1. alpha-Ga2O3 (space group R-3c), C on O's site, charge -1, 1 unpaired electron: hybrid DFT (HSE06) smallest eigenvalue of the on-site force-constant matrix of C 10.0 eV/Å², on-site force constant of C along the intermediate principal axis 21.5 eV/Å², C self-force constant along the stiffest principal axis 27.4 eV/Å²